Calculated properties

* Hf₃SSe₃Te₂ (space group P3m1): rVV10 ΔE_f -1.16 eV/atom